Computed values

DFT (PBEsol) predicts that tetragonal intermetallic CaFeSn3(100) in I4mm, No. 107 (slab thickness = 4.7 Å) has a ⟨dNN⟩ of 2.672 Å, a slab thickness d between the centres of the outermost atoms of 3.606 Å and a shortest interatomic distance of 2.518 Å. r2SCAN meta-GGA gives the (110) surface of TiNb in I4/mmm (4.9 Å film) a ⟨dNN⟩ of 2.720 Å, a slab thickness d between the centres of the outermost atoms of 2.958 Å and a shortest interatomic distance of 2.717 Å. r2SCAN meta-GGA predicts that hexagonal intermetallic Ca5Mg(11-20) in P-6m2, No. 187 (slab thickness = 7.6 Å) has a ⟨dNN⟩ of 3.565 Å, a slab thickness d between the centres of the outermost atoms of 5.945 Å and a shortest interatomic distance of 3.020 Å. HSE06 hybrid DFT predicts that trigonal PbMnTeO6(11-20) in P312, No. 149 (slab thickness = 5.1 Å) (remark: not the ground state) has a ⟨dNN⟩ of 1.849 Å, a slab thickness d between the centres of the outermost atoms of 4.645 Å and a shortest interatomic distance of 1.688 Å. r2SCAN meta-GGA gives tetragonal hafnium zirconium carbide Hf2ZrC3(110) in I4/mmm, No. 139 (slab thickness = 4.6 Å) a ⟨dNN⟩ of 2.202 Å, a slab thickness d between the centres of the outermost atoms of 2.242 Å and a shortest interatomic distance of 2.190 Å. r2SCAN meta-GGA gives the (010) surface of Ti5NbIr6 in Immm (10.5 Å film) a ⟨dNN⟩ of 2.563 Å, a slab thickness d between the centres of the outermost atoms of 9.854 Å and a shortest interatomic distance of 2.458 Å. HSE06 hybrid DFT gives orthorhombic barium molybdenum fluoride BaMo2F8(010) in Immm, No. 71 (slab thickness = 12.5 Å) (remark: not the ground state) a ⟨dNN⟩ of 2.107 Å, a slab thickness d between the centres of the outermost atoms of 10.97 Å and a shortest interatomic distance of 1.997 Å. r2SCAN meta-GGA gives tetragonal intermetallic Pd3Cu2(001) in P4/mmm, No. 123 (slab thickness = 9.0 Å) a ⟨dNN⟩ of 2.601 Å, a slab thickness d between the centres of the outermost atoms of 6.969 Å and a shortest interatomic distance of 2.596 Å. r2SCAN meta-GGA gives cubic intermetallic Nb3Rh(110) in Fm-3m, No. 225 (slab thickness = 4.5 Å) a ⟨dNN⟩ of 2.623 Å, a slab thickness d between the centres of the outermost atoms of 2.204 Å and a shortest interatomic distance of 2.618 Å. HSE06 hybrid DFT predicts that hexagonal Al3As2Sb(10-10) in P63mc, No. 186 (slab thickness = 7.1 Å) has a ⟨dNN⟩ of 2.458 Å, a slab thickness d between the centres of the outermost atoms of 5.492 Å and a shortest interatomic distance of 2.361 Å. r2SCAN meta-GGA predicts that tetragonal Sc5GeS4(001) in I4/m, No. 87 (slab thickness = 10.4 Å) has a ⟨dNN⟩ of 2.557 Å, a slab thickness d between the centres of the outermost atoms of 8.490 Å and a shortest interatomic distance of 2.481 Å. r2SCAN meta-GGA predicts that orthorhombic intermetallic Mg4La2PtCu(010) in Amm2, No. 38 (slab thickness = 10.8 Å) has a ⟨dNN⟩ of 2.772 Å, a slab thickness d between the centres of the outermost atoms of 8.811 Å and a shortest interatomic distance of 2.655 Å. r2SCAN meta-GGA gives rhombohedral intermetallic Ag4Al3(11-20) in R-3m, No. 166 (slab thickness = 7.2 Å) a ⟨dNN⟩ of 2.732 Å, a slab thickness d between the centres of the outermost atoms of 5.745 Å and a shortest interatomic distance of 2.670 Å. HSE06 hybrid DFT gives the (010) surface of SrScAgSeTe2 in Cmcm (14.1 Å film) a ⟨dNN⟩ of 2.758 Å, a slab thickness d between the centres of the outermost atoms of 12.61 Å and a shortest interatomic distance of 2.637 Å. r²SCAN+D3(BJ) gives a 2D sheet of monoclinic WSTe in Pm, No. 6 (2 monolayers) a ⟨dNN⟩ of 2.505 Å, a thickness excluding van der Waals radii of 10.48 Å and an average layer-to-layer distance of 6.788 Å. r2SCAN meta-GGA gives the (101) surface of YV2Al4 in I4/mmm (4.1 Å film) a ⟨dNN⟩ of 2.523 Å, a slab thickness d between the centres of the outermost atoms of 2.509 Å and a shortest interatomic distance of 2.046 Å. r2SCAN meta-GGA gives tetragonal intermetallic Ti2Ag3(110) in P4/nmm, No. 129 (slab thickness = 9.4 Å) a ⟨dNN⟩ of 2.739 Å, a slab thickness d between the centres of the outermost atoms of 7.422 Å and a shortest interatomic distance of 2.677 Å. rVV10 gives a 2D sheet of monoclinic SbSeCl in P21/m, No. 11 (2 monolayers) a ⟨dNN⟩ of 2.814 Å, a thickness excluding van der Waals radii of 9.513 Å and an average layer-to-layer distance of 6.087 Å. DFT (PBEsol) predicts that a (010)-cut slab of manganese boride MnB4 (approximately 11 Å thick, with C on the outermost B sites) has a ⟨dNN⟩ of 1.717 Å, a thickness excluding van der Waals radii of 9.665 Å and a nearest-neighbour separation between a substitutional atom and the host film of 1.508 Å. r2SCAN meta-GGA predicts that rhombohedral intermetallic MgAg3Ga3(10-11) in R-3m, No. 166 (slab thickness = 12.6 Å) has a ⟨dNN⟩ of 2.651 Å, a slab thickness d between the centres of the outermost atoms of 9.817 Å and a shortest interatomic distance of 2.576 Å. r2SCAN meta-GGA gives orthorhombic intermetallic Sr2Sn(001) in Pnma, No. 62 (slab thickness = 5.0 Å) a ⟨dNN⟩ of 3.209 Å, a slab thickness d between the centres of the outermost atoms of 2.768 Å and a shortest interatomic distance of 3.209 Å. r2SCAN meta-GGA gives orthorhombic zirconium nickel silicide ZrNiSi(100) in Imm2, No. 44 (slab thickness = 5.9 Å) a ⟨dNN⟩ of 2.423 Å, a slab thickness d between the centres of the outermost atoms of 4.099 Å and a shortest interatomic distance of 2.238 Å. r2SCAN meta-GGA predicts that orthorhombic HgCu2SiSe2Te2(110) in Fmm2, No. 42 (slab thickness = 14.8 Å) has a ⟨dNN⟩ of 2.431 Å, a slab thickness d between the centres of the outermost atoms of 14.70 Å and a shortest interatomic distance of 2.238 Å. r2SCAN meta-GGA gives tetragonal mercury zinc oxide HgZnO2(110) in I-42d, No. 122 (slab thickness = 7.0 Å) a ⟨dNN⟩ of 1.929 Å, a slab thickness d between the centres of the outermost atoms of 6.358 Å and a shortest interatomic distance of 1.831 Å.